Calculated properties

[r2SCAN+rVV10] orthorhombic La2 Pd1 Se3 (001) surface in Pnma, orthorhombic (remark: may be polar): E_surf = 0.81 J/m²
[r2SCAN+rVV10] monoclinic Al1 Cl2 I1 (100) surface in C2/m, monoclinic: E_surf = 0.12 J/m²
[r2SCAN+rVV10] monoclinic Cu1 Sb3 Sn2 (11-1) surface in Cc, monoclinic: E_surf = 0.62 J/m²
[r2SCAN+rVV10] orthorhombic Cd2 S1 Se2 Zn1 (010) surface in Cmc21, orthorhombic: E_surf = 0.49 J/m²
[r2SCAN] orthorhombic In3 Mg2 Y1 (013) surface in Pmmm, orthorhombic (remark: perhaps lowered by a distortion): E_surf = 0.70 J/m²
[r2SCAN] rhombohedral Cu6 Li1 (10-11) surface in R-3, rhombohedral: E_surf = 1.49 J/m²
[r2SCAN] monoclinic Fe3 Ge2 Zr1 (10-1) surface in P21/m, monoclinic: E_surf = 1.54 J/m²
[r2SCAN] trigonal Fe7 Ni2 (01-11) surface in P-3m1, trigonal: E_surf = 2.51 J/m²